DFT results

| Crystal | Symmetry | System | Functional | Remark | Specific surface energy [J/m²] |
|---|---|---|---|---|---|
| cubic cadmium fluoride(111) surface | - | 15.6 Å slab | PBEsol | - | 0.39 |
| Pd5Cu2 | C2/m | (100) surface, 10.9 Å film | MEAM (force field) | - | 1.34 |
| scandium aluminate(11-20) surface | R3c, rhombohedral | 7.6 Å slab | LDA | doubtful: it includes the strain energy of another functional's geometry | 1.90 |
| titanium orthosilicate(010) surface | Pmn21, orthorhombic | 9.0 Å slab | rigid-ion Morse (force field) | - | 1.90 |
| Al2Ga2InAs5(11-20) surface | R3m, rhombohedral | 8.1 Å slab | LDA | doubtful: it includes the strain energy of another functional's geometry | 0.76 |
| ordered Mg0.5Zn0.5O(110) surface | P4/mmm, tetragonal | 10.5 Å slab | SevenNet-0 (machine-learned potential) | - | 0.71 |
| InSc2(11-20) surface | P63/mmc, hexagonal | 7.5 Å slab | MACE-MPA-0 (machine-learned potential) | - | 1.07 |
| Sr2H3I(11-20) surface | P-3m1, trigonal | 4.2 Å slab | PBE | - | 0.35 |
| delta′-niobium nitride(11-20) surface | P63/mmc, hexagonal | 8.9 Å slab | PBE | - | 2.51 |
| Ti3CN2(001) surface | Immm, orthorhombic | 9.0 Å slab | PBE | doubtful: it includes the strain energy of another functional's geometry | 2.64 |
| VTiHfN3(11-20) surface | P3m1, trigonal | 4.6 Å slab | r2SCAN+rVV10 | doubtful: it includes the strain energy of another functional's geometry | 3.08 |
| WGeSi(110) surface | I4mm, tetragonal | 4.6 Å slab | PET-MAD-S 1.6 (machine-learned potential) | - | 1.91 |